{"compound": "(101)-oriented alpha-cristobalite SiO₂ with a silanol number of 4.9 OH/nm2 (all single silanols)", "system": "reaction O-GeH3* + H2O → O-GeH2(OH)* + H2 (co-reactant's ligand exchange; following O-H* + Ge2H6 → O-GeH3* + GeH4; the grafted Ge is bonded to one O of the surface; GeH3 = germyl), 1.63 nm² cell", "method": "HSE06-D3(BJ)//r²SCAN+rVV10", "E_LUMO − E_vac of the slab after reaction, with any gaseous byproduct removed [eV]": -1.26}
{"compound": "Si(111), with one H on each top Si atom", "system": "etch step (*Si)3Si• + IF5(g) → (*Si)3SiF + IF4(g) (the dangling bond taking F from IF5), 1.15 nm² cell", "method": "r²SCAN+rVV10", "remark": "its k-points omit Γ, so the gap may be too wide", "vacuum-referenced energy of the slab's lowest unoccupied state after reaction and desorption of any volatile product [eV]": -3.83}